First-principles data

Calculations on HfWC in Pnma with MACE-MPA-0 (machine-learned potential) yield an energy of formation of -0.4 eV/atom.
With LAK, we obtain for ordered NiSi0.75Ge0.25 in Pm (under uniaxial strain of +3% in the [100] direction, other dimensions fixed) (remark: doubtful: the k-mesh, or the interpolation on it, may be too coarse) a density of states within about 0.2 eV of the Fermi level of 0.265 states/eV per atom.
Calculations on SnMg2SiO6 in R3 with SevenNet-0 (machine-learned potential) yield a lowest optical phonon at the zone centre (negative if imaginary) of 184.5 cm⁻¹.
With SevenNet-l3i5 (machine-learned potential), we obtain for scheelite sodium perrhenate an elastic constant C44 of 9.59 GPa, a Poisson's ratio (Hill average) of 0.315, a longitudinal speed of sound in a polycrystal of 2.696 km/s, a transverse speed of sound in a polycrystal of 1.401 km/s and an elastic Debye temperature of 189.8 K.
Calculations on ordered PbS0.25Se0.75 in Imma with PET-OMAD-S (machine-learned potential) yield a volume of 28 Å³/atom.
Calculations on VCrLi4O6 in C2/c with r²SCAN yield a net moment of 0.2 μB/atom.
Calculations on Mg2PCl in P-6m2 with r²SCAN yield a density of 2.124 g/cm³, a mean distance to the nearest neighbour of 2.583 Å, a lattice constant a of 4.483 Å, a lattice constant c of 5.167 Å and a mean distance from the Mg site to its first shell of neighbours of 2.585 Å.
With HSE06@PBE, we obtain for ordered CdS0.5Se0.5 in P-4m2 a calculated band gap of 1.5 eV.